Simulation summary

| Crystal | System | Method | Remark | Result |
|---|---|---|---|---|
| amorphous GaZnO_x (Ga/Zn = 1/2) | Ga atom (bonded to 5 O; 3.25 Å from the defect) at an O vacancy holding one H (charge +1; as H on metal; the missing O was bonded to 1 Ga and 2 Zn; nearest metals Ga at 1.7 Å, Zn at 1.9 Å, Zn at 3.3 Å, Zn at 3.3 Å and Ga at 3.3 Å) | LAK on r2SCAN geometries | such values missed their lab check; a learned potential made the glass; the sign means little, as η is near 1 | gallium-71 quadrupolar coupling C_Q -26.9 MHz |
| amorphous indium gallium zinc oxide with an atomic ratio of In:Ga:Zn = 2:1:3 | Ga atom (bonded to 4 O at 1.81 to 1.97 Å), defect-free quenched configuration #7 | r²SCAN | such values missed their lab check; a learned potential made the glass; the sign means little, as η is near 1 | gallium-71 quadrupolar coupling C_Q 22.6 MHz; electric field gradient asymmetry parameter 0.91 |
| amorphous In-Ga-Zn oxide (In:Ga:Zn = 1:3:2) | Ga atom (bonded to 4 O; to 5 O without the defect; 3.25 Å from the defect) at an O vacancy holding one H (charge +1; as H on metal; the missing O was bonded to 2 In, 1 Ga and 1 Zn; nearest metals In at 2.0 Å, Zn at 2.1 Å, In at 2.4 Å, Ga at 3.0 Å and Ga at 3.3 Å) | HSE06 on r2SCAN geometries | such values missed their lab check; a learned potential made the glass | gallium-71 quadrupolar coupling C_Q 12.1 MHz |
| Ga2O3 with an amorphous structure | Ga atom (neighbours O at 1.85, 1.86, 1.89 and 1.92 Å; nearest metal Ga at 2.80 Å; 3.62 Å from the defect) at interstitial H (charge +1; as a hydroxyl; nearest metals Ga at 2.3 Å, Ga at 2.3 Å, Ga at 2.5 Å, Ga at 2.5 Å and Ga at 3.1 Å) | LAK on r2SCAN geometries | such values missed their lab check; a learned potential made the glass | gallium-71 quadrupolar coupling C_Q -22.2 MHz; electric field gradient asymmetry parameter 0.15 |
| amorphous indium gallium zinc oxide with an atomic ratio of In:Ga:Zn = 3:2:1 | Ga atom (bonded to 5 O; 3.20 Å from the defect) at interstitial H (charge -1; as H on metal; nearest metals In at 1.9 Å, In at 2.2 Å, In at 2.7 Å, In at 2.8 Å and Ga at 2.9 Å) | HSE06 on r2SCAN geometries | such values missed their lab check; a learned potential made the glass; usually not the lowest form at this charge | gallium-71 quadrupolar coupling C_Q 15.8 MHz |
| amorphous InGaO_x (In/Ga = 1/2) | Ga atom (bonded to 4 O at 1.84 to 1.88 Å) (the lower in coupling of 2 such), defect-free quenched configuration #8 | HSE06 on r2SCAN geometries | such values missed their lab check; a learned potential made the glass | gallium-71 quadrupolar coupling C_Q -8.6 MHz |
| amorphous Ga-Zn oxide (Ga:Zn = 5:1) | Ga atom (bonded to 4 O; 3.00 Å from the defect) at an O vacancy (charge +2; the missing O was bonded to 3 Ga; nearest metals Ga at 2.3 Å, Ga at 2.3 Å, Ga at 2.9 Å, Ga at 3.0 Å and Zn at 3.3 Å) | LAK on r2SCAN geometries | such values missed their lab check; a learned potential made the glass; includes a lasting rearrangement of the glass | gallium-71 quadrupolar coupling C_Q -15.9 MHz |
| amorphous indium gallium zinc oxide with an atomic ratio of In:Ga:Zn = 10:1:1 | Ga atom (bonded to 5 O; 2.96 Å from the defect) at an O vacancy holding two H (charge 0; as two H on metals; the missing O was bonded to 2 Ga and 1 Zn; nearest metals Ga at 1.6 Å, Ga at 2.1 Å, Zn at 2.1 Å, Ga at 3.2 Å and In at 3.5 Å) | LAK on r2SCAN geometries | such values missed their lab check; a learned potential made the glass; includes a lasting rearrangement of the glass | gallium-71 quadrupolar coupling C_Q 25.1 MHz |
| amorphous InGaZnO4 of low density (5.24 g/cm³) | Ga atom (bonded to 4 O; 2.53 Å from the defect) at an O vacancy (charge +2; the missing O was bonded to 1 In, 1 Ga and 1 Zn; nearest metals Zn at 1.8 Å, In at 2.3 Å, Ga at 2.5 Å, Ga at 3.5 Å and In at 4.0 Å) | HSE06 on r2SCAN geometries | such values missed their lab check; a learned potential made the glass; includes a lasting rearrangement of the glass | gallium-71 quadrupolar coupling C_Q -19.4 MHz |
| amorphous InGaO_x (In/Ga = 1/5) | Ga atom (bonded to 5 O at 1.88 to 2.00 Å) (the higher in coupling of 2 such), defect-free quenched configuration #5 | HSE06 on r2SCAN geometries | such values missed their lab check; a learned potential made the glass | gallium-71 quadrupolar coupling C_Q 25.1 MHz |
| amorphous In-Ga oxide (In:Ga = 3:1) | Ga atom (bonded to 5 O at 1.86 to 2.11 Å), defect-free, quenched sample 5 | r²SCAN | such values missed their lab check; a learned potential made the glass | gallium-71 quadrupolar coupling C_Q -12.2 MHz; electric field gradient asymmetry parameter 0.74 |
| amorphous indium gallium zinc oxide with an atomic ratio of In:Ga:Zn = 1:4:1 | Ga atom (bonded to 4 O; 3.24 Å from the defect) at interstitial H (charge -1; as a hydroxyl; nearest metals Ga at 2.5 Å, Ga at 2.5 Å, Ga at 2.7 Å, Ga at 2.9 Å and Zn at 2.9 Å) | HSE06 on r2SCAN geometries | such values missed their lab check; a learned potential made the glass; metals trap two of the electrons, and in HSE06 such forms are almost never as stable as charge +1; includes a lasting rearrangement of the glass | gallium-71 quadrupolar coupling C_Q 20.5 MHz |
| amorphous In-Ga-Zn oxide (In:Ga:Zn = 2:3:1) | Ga atom (bonded to 5 O at 1.89 to 2.13 Å), defect-free, quenched sample 4 | HSE06 on r2SCAN geometries | such values missed their lab check; a learned potential made the glass | gallium-71 quadrupolar coupling C_Q -11.6 MHz |
| amorphous In-Ga oxide (In:Ga = 2:1) | Ga atom (neighbours O at 1.89, 1.89, 1.90 and 2.16 Å; H at 1.69 Å; nearest metal Ga at 3.09 Å; 1.69 Å from the defect) at interstitial H (charge -1; as H on metal; nearest metals Ga at 1.7 Å, In at 2.2 Å, In at 2.8 Å, Ga at 2.9 Å and Ga at 3.1 Å) | LAK on r2SCAN geometries | such values missed their lab check; a learned potential made the glass; the structure isn't a minimum in HSE06; usually not the lowest form at this charge | gallium-71 quadrupolar coupling C_Q -7.3 MHz; electric field gradient asymmetry parameter 0.79 |
| amorphous GaZnO_x (Ga/Zn = 2/1) | Ga atom (bonded to 4 O at 1.82 to 1.88 Å) (the 2nd highest in coupling of 4 such), defect-free quenched configuration #3 | HSE06 on r2SCAN geometries | such values missed their lab check; a learned potential made the glass; the sign means little, as η is near 1 | gallium-71 quadrupolar coupling C_Q -13.8 MHz |
| amorphous Ga-Zn oxide (Ga:Zn = 1:1) | Ga atom (bonded to 4 O; 3.73 Å from the defect) at an O vacancy holding two H (charge +2; as one H on metal and a hydroxyl; the missing O was bonded to 2 Ga and 1 Zn; nearest metals Ga at 1.8 Å, Zn at 2.2 Å, Ga at 2.9 Å, Zn at 3.1 Å and Ga at 3.2 Å) | HSE06 on r2SCAN geometries | such values missed their lab check; a learned potential made the glass | gallium-71 quadrupolar coupling C_Q -5.8 MHz |